DFT results

| formula | symmetry | case | functional | remark | result |
|---|---|---|---|---|---|
| single Ti atom on bicrystalline freestanding monolayer h-BN, 21.8° tilt boundary, 5-7 ring structure with N-N bonds | - | relaxed adsorption geometry, approach from above, periodic sheet of 96 atoms | r2SCAN+rVV10 | the cell has a second, opposite boundary | HOMO level, with the atom-side vacuum level as zero -3.20 eV; energy of the lowest unoccupied state referenced to the atom-side vacuum level -2.34 eV |
| adsorption of Pd(acac)2 on hydroxylated α-Al2O3(0001) carrying 15.3 bridging OH per nm² | - | molecularly adsorbed at 0.73 per nm² | r2SCAN+rVV10 | - | deformation energy of the substrate 0.08 eV; energy cost of distorting the adsorbate from its free geometry to its adsorbed geometry 0.09 eV; E_int between the deformed adsorbate and surface -1.80 eV; nonlocal dispersion contribution to the adsorption energy -0.91 eV |
| SiO2 (amorphous, ordinary density, from bond switching) | - | one CH4 molecule, lowest-energy interstitial site of one cell, centre 3.07 Å from the nearest pristine host atom, shortest contact with the host H···O 2.56 Å, static configuration | r2SCAN+rVV10 | the glass is a bond-switching model | 7th highest harmonic frequency of the guest (host atoms fixed) 1320 cm⁻¹; 8th highest harmonic frequency of the guest (host atoms fixed) 1320 cm⁻¹; 9th highest harmonic frequency of the guest (host atoms fixed) 1310 cm⁻¹; 10th highest harmonic frequency of the guest (host atoms fixed) 260 cm⁻¹; 11th highest harmonic frequency of the guest (host atoms fixed) 230 cm⁻¹; 12th highest harmonic frequency of the guest (host atoms fixed) 200 cm⁻¹ |
| rutile TiO2 | - | H interstitial, Cs-symmetric defect, net charge +1 | HSE06 at r2SCAN's lattice | the perfect host has unstable modes in r2SCAN | H–O bond length at the defect 0.973 Å; H···O distance from the defect H atom to the nearest acceptor it points toward 2.111 Å |
| Mn substituting for Ru at the metastable form of the coincidence interface of RuAl(110) with O-terminated α-quartz SiO2(0001) | - | one solute atom per 1.26 nm², with SiO2 strained 1.1% and -1% to fit a 10:6 surface-cell match at 0° rotation | r²SCAN | this method missed its lab check; an idealized interface, with no sites tried inside the SiO2; the partner has distorted; the clean interface may be only metastable; the host has moments that may be an artifact; the interface was relaxed in a higher electronic state; the conductor would break within itself first; the fracture surfaces are metastable; the bare oxygen-rich face may have a lower form | Rice-Wang embrittlement energy per solute atom, signed negative for embrittlers and positive for cohesion enhancers, solute ending up on the RuAl fracture surface 0.44 eV; change in ideal work of separation per unit area on solute segregation, solute remaining on the RuAl surface 0.06 J/m2 |
| second TS of hydrolytic Si–Ge bond scission by H2O in aqueous SiH(OH)2-GeH3 (a molecular model of SiGe) | - | 3 further explicit waters, in pure water, associative path; at this point: Si-Ge breaks | B3LYP-D4/C-PCM | - | Si–Ge distance to the leaving group 3.253 Å; imaginary-mode frequency νi (magnitude) 90 cm⁻¹ |
| amorphous HfO2 with a surface OH density of 6.7 nm⁻² | - | C atom (bonded to 2 H, C and I) of intact adsorbed EtI, at a coverage of 0.84/nm² | PBEsol ΔSCF on r2SCAN+rVV10 geometries | its lab check passed, but had no case like this; one small patch, and a learned potential made the glass | C 1s core ionization energy (relative to the vacuum level of the surface with no adsorbate, calibrated using one experimental peak) 290.24 eV |
| Nb2N | P-31m | Ag migration by the interstitial mechanism | HSE06 on r2SCAN geometries | not checked against measurements; a hybrid on so coarse a k-mesh is unreliable in a metal | activation energy for migration within the (001) plane 1.69 eV |
| clean (111) surface of platinum | - | reaction MoCl5 → MoCl4* + Cl* at a full inhibitor layer of ethanol (bound by EtOH → C2H5O* + ½ H2; 4.2 per nm²), less one molecule per cell,, A = 1.67 nm² per cell | rev-vdW-DF2//r2SCAN+rVV10 | not checked against measurements; the inhibitors move aside, over an unknown barrier | reaction energy before product desorption, relative to the separated reactants -1.15 eV |
| shorted capacitor of wurtzite Al0.67Sc0.33N (0001) on Pt(111) and under Al(111) | - | 8 cation planes thick, ordered alloy with zigzag chains of the rarer cation, fcc Pt and fcc Al strained to fit the film, abrupt single-domain model, polarized away from the top interface | RPBE on r2SCAN+rVV10 geometries | not checked against measurements; an electrode reconstructed | out-of-plane electric field E_film (negative if opposed to the polarization P) 6.1 MV/cm |
| otherwise clean Si(001)-2×1 with rebonded SB steps | - | reaction H* + H* → H2(g) (recombinative desorption) at the two atoms of the upper terrace's last dimer (Ge-H and Ge-H), 4.73 nm² cell | RPBE//r2SCAN+rVV10 | r2SCAN+rVV10 missed its lab check on barriers; a structure isn't fully relaxed; the steps were kept buckled, though a level form with spins is lower in some methods | reverse activation barrier measured from the adsorbed final state 0.89 eV |
| Re at the coincidence interface of Mo(110) with Si-terminated 3C-SiC(111) | - | one solute atom per 0.84 nm², matched at 6:5 surface cells, rotated by 19.5°, SiC strained by 2.3% and 0.2% | PBEsol | the same calculation in r2SCAN missed its lab check; an idealized interface, with no sites tried inside the SiC | change in Griffith work of interfacial separation per solute atom (Rice-Wang, negative if embrittling), solute on the molybdenum fracture surface 0.08 eV |